{"compound": "BaZnSbP", "space_group": "P4/nmm", "method": "rev-vdW-DF2", "enthalpy of formation [eV per atom]": -0.72}
{"compound": "(1 0 0)-oriented monoclinic HfEr2S5 surface", "space_group": "No. 12", "method": "r²SCAN+rVV10", "specific surface energy [J/m^2]": 0.38}
{"compound": "(1 0 0)-oriented L10-ordered GaMn surface", "method": "r2SCAN", "work function φ [eV]": 3.99}
{"compound": "monoclinic Zn2Ag2SiO5", "space_group": "No. 5", "method": "r2SCAN", "remark": "or more", "energy separation to the next conduction band at the CBM [eV]": 5.00}
{"compound": "triclinic MnCuF6", "space_group": "No. 2", "system": "temperature: 300", "method": "HSE06", "four-phonon scattering fraction for heat-carrying phonons at 300 K (BTE, HSE06) [%]": 18.0, "phonon MFP at 50% of cumulative κL at 300 K from the HSE06 Boltzmann transport equation [nm]": 10.1}
{"compound": "rhombohedral Al2Fe2SiTe2", "space_group": "No. 166", "method": "r2SCAN", "bulk modulus B0 [GPa]": 34}
{"compound": "rhombohedral ordered MgSe0.5S0.5", "space_group": "No. 166", "method": "r²SCAN+rVV10", "bulk modulus B0 [GPa]": 74}
{"compound": "hexagonal Mo2VNaSe6", "space_group": "No. 193", "method": "r2SCAN", "ρ [g cm⁻³]": 5.38, "energy relative to competing phases [meV atom⁻¹]": 35, "cohesive energy Ec [eV per atom]": 4.09}
{"compound": "monoclinic TlSb3S5", "space_group": "No. 14", "method": "r²SCAN+rVV10", "remark": "without LO-TO splitting", "highest Γ-point phonon frequency [cm⁻¹]": 339}
{"compound": "monoclinic RbHf6C2N4F21", "space_group": "No. 8", "method": "r²SCANh", "net magnetic moment μ [Bohr magnetons per atom]": 0.00}
{"compound": "Sr3Ge2N2", "space_group": "P21/m", "method": "r²SCAN+rVV10", "G [GPa]": 34, "E [GPa]": 85}
{"compound": "monoclinic BiCs2Sb", "space_group": "No. 4", "method": "r²SCAN+rVV10", "mean atomic volume [Å³ per atom]": 47.8}
{"compound": "(0001)-oriented hexagonal Be3Mn surface", "space_group": "No. 194", "method": "r2SCAN", "specific surface energy [J/m^2]": 2.15}
{"compound": "rhombohedral Mg4Sb2Te", "space_group": "No. 166", "system": "temperature: 300, bands: hse06, carriers: electrons, doping: 19", "method": "phonons at Γ and the response to a field (r²SCAN)", "low-frequency dielectric constant used as input to AMSET": 33.7, "effective energy of the polar optical phonons [meV]": 23}
{"compound": "stannite CuZn2GaSe4", "space_group": "I-42m", "method": "DD-RSH-CAM with spin-orbit coupling", "calculated DD-RSH-CAM minimum direct gap minus fundamental gap [eV]": 0.00}
{"compound": "tetragonal Bi2Sr4Te", "space_group": "No. 122", "method": "r2SCAN", "net magnetic moment μ [Bohr magnetons per atom]": 0.00}
{"compound": "hexagonal ordered Ga0.2Al0.8P", "space_group": "No. 186", "system": "NM calculation", "method": "r²SCAN+rVV10", "mean atomic volume [Å³ per atom]": 20.4}
{"compound": "NaSrHgBi", "space_group": "F-43m", "method": "r²SCAN+rVV10", "net magnetic moment μ [Bohr magnetons per atom]": 0.00}
{"compound": "rhombohedral KGeSb", "space_group": "No. 160", "method": "r²SCAN+rVV10", "net magnetic moment μ [Bohr magnetons per atom]": 0.00}
{"compound": "MgHfGa2", "space_group": "P4/mmm", "method": "PBEsol", "ρ [g cm⁻³]": 8.24, "density of states at the Fermi level [per eV per atom]": 0.33}
{"compound": "rhombohedral ZnSb2Te", "space_group": "No. 160", "method": "HSE06", "calculated minimum direct band gap [eV]": 0.51, "ρ [g cm⁻³]": 5.54}
{"compound": "rhombohedral VLiCl6", "space_group": "No. 148", "method": "r²SCAN+rVV10", "enthalpy of formation [eV per atom]": -1.44}
{"compound": "hexagonal Rh2Cs3Cl9", "space_group": "No. 194", "method": "r²SCAN+rVV10", "mean atomic volume [Å³ per atom]": 27.9}
{"compound": "Sr2WO5", "space_group": "P212121", "method": "r²SCAN+U", "mean atomic volume [Å³ per atom]": 13.8}
{"compound": "cubic Ga2CaO4", "space_group": "No. 227", "system": "carriers: electrons", "method": "a model fitted to full electron-phonon transport (PBEsol, on bands fitted to HSE06's)", "peak directionally averaged thermoelectric power factor for electrons, predicted by a model fit to full matrix elements [μW/(cm K²)]": 4.4}
{"compound": "V2Ir2Ge9", "space_group": "Imm2", "method": "r2SCAN", "ρ [g cm⁻³]": 7.29, "energy relative to competing phases [meV atom⁻¹]": 28, "cohesive energy Ec [eV per atom]": 4.73}
{"compound": "InSbTeSe2", "space_group": "R3m", "system": "temperature: 300", "method": "r²SCAN+rVV10", "phonon thermal conductivity κph in the direction where it is highest, from the Boltzmann equation with r2SCAN at 300 K [W/(m K)]": 1.39, "average lattice thermal conductivity κL at 300 K without isotope scattering (Boltzmann transport equation, r2SCAN) [W/(m K)]": 1.09, "relative weight of four-phonon processes in the scattering of heat-conducting phonons at 300 K (r2SCAN Boltzmann transport) [%]": 9.8, "thermal-conductivity-weighted median phonon mean free path at 300 K from r2SCAN BTE calculations [nm]": 17.7, "BTE-calculated LTC along the a axis at 300 K using r2SCAN [W/(m K)]": 1.39, "phonon thermal conductivity along b at 300 K from r²SCAN Boltzmann transport calculations [W/(m K)]": 1.39}
{"compound": "tetragonal PtPdSe2", "space_group": "No. 84", "method": "r2SCAN", "bulk modulus B0 [GPa]": 118}
{"compound": "Rh2O3(II)", "method": "HSE06", "κph(300 K) along a from HSE06 Boltzmann transport calculations [W/(m K)]": 47.17, "BTE-calculated LTC along the b axis at 300 K using HSE06 [W/(m K)]": 58.95, "lattice part of the thermal conductivity parallel to c at 300 K (Boltzmann transport theory, HSE06 hybrid DFT) [W/(m K)]": 58.02, "phonon MFP at 50% of cumulative κL at 300 K from the HSE06 Boltzmann transport equation [nm]": 137.3, "mean lattice contribution to the thermal conductivity at 300 K with all elements monoisotopic (Boltzmann equation, HSE06) [W/(m K)]": 54.95, "four-phonon scattering fraction for heat-carrying phonons at 300 K (BTE, HSE06) [%]": 1.3}
{"compound": "monoclinic Tm5S7", "space_group": "No. 12", "method": "r2SCAN", "spin polarization of the current (negative for minority spin) [%]": 0.00, "smallest principal value of the plasma frequency tensor [eV]": 0.97, "largest plasma energy ħω_p along any direction [eV]": 3.44, "ρλ [10⁻¹⁶ Ω m²]": 61.7, "ρ × λ (best axis) [10⁻¹⁶ Ω m²]": 27.6, "worst-axis ρλ product [10⁻¹⁶ Ω m²]": 295.7}
{"compound": "Co2NiB", "space_group": "Pnma", "system": "double counting: fixed, bands: r2scan, kelvin: 600", "method": "r²SCAN+DMFT at 600 K with a fixed double counting", "relative resistivity variation (assumed scattering rate 1/τ → 0.1/τ) [%]": 29, "paramagnetic-state electron thermal conductivity at 600 K from dynamical mean-field theory [W/(m K)]": 18.5}
{"compound": "(1 3 3)-oriented orthorhombic Ag2BaP4 surface", "space_group": "No. 70", "method": "r²SCAN+rVV10", "specific surface energy [J/m^2]": 0.72}